Crystal  System  Functional  Maximum long-time d-shell magnetic moment in the paramagnetic phase [μ_B]  Maximum equal-time d-shell moment [μ_B]
D03 triiron silicide  point defect Be(Si), substituted fraction x = 1/8  PBEsol+DMFT  2.322  2.593